{"formula": "Al2CoCu", "sg": "P4/mmm", "case": "(110) surface plane, 6.0 Å film", "xc": "DFT (LDA)", "remark": "doubtful: it includes the strain energy of another functional's geometry", "surface energy [J/m²]": 1.9}
{"formula": "ordered Hf0.4Ti0.6N", "sg": "Immm", "case": "(001) surface plane, 22.9 Å film", "xc": "DFT-PBEsol", "density of states within about 0.2 eV of the Fermi level [states/eV per atom]": 0.456}
{"formula": "cubic perovskite BaZrO3", "case": "oxygen-site arsenic, 8.33% As", "xc": "DFT-PBE", "net spin moment of the cell [μB]": 1, "largest spin moment on one atom [μB]": 0.346}
{"formula": "TaSiC2", "sg": "P3m1", "xc": "DFT-r2SCAN", "energy of formation [eV per atom]": -0.1}
{"formula": "ordered InP0.75As0.25", "sg": "Pm", "case": "phosphorus-site germanium (site 3 of 3), 1 in 12", "xc": "rSCAN", "remark": "doubtful: it includes the strain energy of another functional's geometry", "substitution energy [eV]": 1.6}
{"formula": "IrCuAl4", "sg": "I422", "xc": "DFT-r2SCAN", "lattice constant a [Å]": 6.025, "lattice constant c [Å]": 4.957}
{"formula": "Ti5SnN6", "sg": "C2/m", "xc": "DFT-r2SCAN", "density of states within about 0.4 eV of the Fermi level [states/eV per atom]": 0.447}
{"formula": "zinc-blende MgSe", "xc": "WC", "hole mass (harmonic mean over directions) [m_e]": 0.489}
{"formula": "AgSnSe2", "sg": "R-3m", "case": "tin-site lead, 25% Pb", "xc": "DFT-PBEsol", "density of states within about 0.4 eV of the Fermi level [states/eV per atom]": 0.331}
{"formula": "InGa5P6", "sg": "P3m1", "case": "neutral phosphorus vacancy (site 1 of 6), 36-atom cell", "xc": "DFT-PBE", "theoretical gap between filled and empty levels [eV]": 0.000, "theoretical widest gap near the Fermi level [eV]": 0.208}
{"formula": "NaMnF4", "sg": "P21/c", "case": "(001) surface, 8.4 Å film", "xc": "DFT-PBE", "surface energy [J/m²]": 0.2}
{"formula": "LaAg2", "sg": "Fd-3m", "xc": "PET-OMAD-S (machine-learned potential)", "bulk modulus [GPa]": 71}